Formula, Symmetry, Method, Remark, Result
Sc-Hf compound Sc3Hf, Imm2, r²SCAN, -, mean imaginary part of the interband dielectric function from 800 to 2500 nm 25
magnesium nickel silicide Mg3Ni2Si, Fd-3m, r²SCAN, -, G-modulus 69.6 GPa; Young modulus 169 GPa; Poisson's ratio ν 0.21; volumetric mass density 4.09 g/cc; inverse volume compressibility 98.0 GPa; Ranganathan–Ostoja-Starzewski anisotropy index 0.02
potassium barium protactinium sulfide KBa2PaS5, Immm, r2SCAN+rVV10, -, ΔEf -2.1 eV atom⁻¹
gadolinium cobalt telluride Gd6CoTe2, P-62m, r2SCAN+rVV10, -, closest Gd–Co contact distance 2.82 Å; closest Gd–Te contact distance 3.23 Å
barium iridium silver carbide Ba2IrAgC, P4/mmm, r²SCAN, -, closest Ir–C contact distance 1.93 Å; closest Ba–C contact distance 2.94 Å; closest Ba–Ag contact distance 3.52 Å
Sc-Rh-Zn compound ScRh5Zn4, P4/mmm, r²SCAN, -, ΔEf -0.6 eV atom⁻¹
zirconium rhodium selenide Zr6RhSe2, P-62m, r²SCAN, -, real part of the dielectric constant at a wavelength of 633 nm -2.2; imaginary relative permittivity (2nk) at 633 nm 26
strontium copper fluoride Sr2CuF6, Cmce, r²SCAN, -, elastic tensor component C44 34.3 GPa; elastic tensor component C55 30.7 GPa; elastic tensor component C66 29.9 GPa
bismuth metaphosphate, C222_1, r²SCAN, -, n-type DOS effective mass 5.7 m0; 300 K effective density of conduction-band states NC 3.4e+20 per cm³; energy offset of the second conduction band from the first 0.00 eV; hole effective mass 9.0 m0; hole DOS effective mass 19 m0; valence band effective density of states Nv at room temperature 2.1e+21 per cm³
C10H12Cl2N2, P21/c, r2SCAN+rVV10, -, C 2p PDOS per atom integrated over occupied states 2.8; band center ε_2p − E_VBM of occupied C states -5.01 eV; H 1s PDOS per atom integrated over occupied states 0.6; band center ε_1s − E_VBM of occupied H states -6.64 eV; N 2p PDOS per atom integrated over occupied states 3.9; band center ε_2p − E_VBM of occupied N states -8.00 eV
cesium strontium chromium bromide Cs3SrCr2Br9, P-3m1, r2SCAN+U+rVV10, -, spin polarization of the current 100 %
lanthanum zinc nitride La3ZnN, R-3c, r2SCAN+rVV10, -, reflectance at 450 nm 53 %; reflectance at 550 nm 55 %; reflectance at 633 nm 55 %; reflectance at 650 nm 54 %
KClF6, R-3, HSE, -, calculated band-gap energy 4.5 eV
ytterbium palladium hydride YbPdH3, Pm-3m, r²SCAN, -, elastic tensor component C11 173 GPa; elastic tensor component C12 74.3 GPa; elastic tensor component C44 39.6 GPa
C14H15FO3S, P-1, r2SCAN+rVV10, -, electron effective mass at 8° from the normal to the ac plane 9.8 m0; electron effective mass at 8° from the a axis 40 m0
Ni2GeTe, Pmmn, r²SCAN, -, nickel 3d density of states at the Fermi energy per eV per nickel atom 0.52; germanium 4s density of states at the Fermi energy per eV per germanium atom 0.077; germanium 4p density of states at the Fermi energy per eV per germanium atom 0.31; tellurium 5s density of states at the Fermi energy per eV per tellurium atom 0.043; tellurium 5p density of states at the Fermi energy per eV per tellurium atom 0.35
PdRhVS4, Imma, r²SCAN, -, S 3p PDOS per atom integrated over occupied states 4.5; EF-referenced center of mass of the occupied S 3p partial DOS -4.03 eV
KYbAsS4, P21/m, r2SCAN+rVV10, -, mean K Bader volume 21.4 Å³; mean Yb Bader volume 16.1 Å³; mean As Bader volume 14.0 Å³; mean S Bader volume 30.9 Å³
CmSi2, I4_1/amd, r²SCAN, -, width of the photon-energy range with hyperbolic dispersion 0.00 eV; mean imaginary part of the interband dielectric function from 800 to 2500 nm 54
samarium rhodium oxide SmRhO3, Pnma, r²SCAN, -, ΔEf -2.4 eV atom⁻¹
Y2SiS, I4_1/amd, r²SCAN, -, B0 79 GPa
monoclinic silicon arsenide, -, r2SCAN+rVV10, -, in-plane electron mass 0.34 m0; n-type DOS effective mass 0.85 m0; 300 K effective density of conduction-band states NC 2e+19 per cm³; energy offset of the second conduction band from the first 0.01 eV; hole effective mass 0.67 m0; in-plane hole effective mass 0.96 m0
yttrium nickel germanide Y2Ni2Ge, C2/c, r²SCAN, "metallic, and in good metals electrons carry most of the heat", B/G ratio 2.67; longitudinal wave speed cL 4.78 km/s; transverse elastic wave velocity vt 2.39 km/s; average sound velocity 2.68 km/s; Debye temperature (ΘD) 304 K; κ_min 0.77 W/(m·K)
Sr6Bi2SbI3, C2/m, r2SCAN+rVV10, -, main component Vzz of the EFG tensor at Bi 13.7 ×10²¹ V/m²; asymmetry parameter of the electric field gradient at Bi 0.00; magnitude of e²qQ/h at the Bi site 140 MHz; frequency of the uppermost Bi NQR line 23.3 MHz; main component Vzz of the EFG tensor at Sb 6.02 ×10²¹ V/m²; asymmetry parameter of the electric field gradient at Sb 0.00
Ba-Ni-Ag compound Ba2Ni2Ag, Immm, r²SCAN, -, ΔEf 0.1 eV atom⁻¹
bismuth manganese oxide Bi3MnO6, Cmc2_1, r2SCAN+U, -, depth of the opposite-spin VBM below the overall VBM 0.55 eV; opposite-spin CBM relative to the overall CBM 1.49 eV
Y-Mg-Rh compound Y2Mg3Rh2, C2/m, r²SCAN, -, density of states at the Fermi level 0.54 per eV per atom
silver lead plutonium chloride AgPbPuCl6, P4_2nm, r2SCAN+U, -, closest Pu–Cl contact distance 2.73 Å; closest Ag–Cl contact distance 2.76 Å; closest Pb–Cl contact distance 2.87 Å
Sn3AsSe2, I4/mmm, r2SCAN+rVV10, -, tin 5s density of states at the Fermi energy per eV per tin atom 0.13; tin 5p density of states at the Fermi energy per eV per tin atom 0.15; arsenic 4s density of states at the Fermi energy per eV per arsenic atom 0.024; arsenic 4p density of states at the Fermi energy per eV per arsenic atom 0.41; selenium 4p density of states at the Fermi energy per eV per selenium atom 0.21
strontium iron aluminum oxide Sr2FeAlO6, P4/mmm, r2SCAN+U, -, strontium 4d density of states at the Fermi energy per eV per strontium atom 0.026; iron 3d density of states at the Fermi energy per eV per iron atom 0.096; aluminum 3p density of states at the Fermi energy per eV per aluminum atom 0.006; oxygen 2p density of states at the Fermi energy per eV per oxygen atom 0.42
nickel rhodium indium boride Ni2RhInB, P4/mmm, r²SCAN, -, In 5p PDOS per atom integrated over occupied states 2.2; EF-referenced center of mass of the occupied In 5p partial DOS -3.92 eV; B 2p PDOS per atom integrated over occupied states 2.6; EF-referenced center of mass of the occupied B 2p partial DOS -4.98 eV
NbTe2I2, C2/m, r2SCAN+rVV10, -, main component Vzz of the EFG tensor at Nb 8.16 ×10²¹ V/m²; asymmetry parameter of the electric field gradient at Nb 0.26; magnitude of e²qQ/h at the Nb site 63.1 MHz; frequency of the uppermost Nb NQR line 10.5 MHz; main component Vzz of the EFG tensor at I -39.4 ×10²¹ V/m²; asymmetry parameter of the electric field gradient at I 0.88